According to r²SCAN+D3(BJ)+SOC, a free-standing 2D crystal of rhombohedral RaGa<sub>2</sub>Br<sub>6</sub> (space group R3, No. 146) (2 layers) (remark: doubtful) has an electron affinity (EA) of 3.3 eV.